Task: estimate the RPA@PBEsol//r²SCAN+rVV10 result for AlMe2Cl adsorbed on α-quartz SiO2(0001) with 9.7 F per nm² (non-dissociative adsorption, θ = 0.70 nm⁻²) (remark: not checked against measurements; counts from the monomer, though the vapour can be largely dimers; at best metastable, as a reacted form is lower in r2SCAN+rVV10).
Answer: energy of adsorption, negative when adsorption is favorable -0.37 eV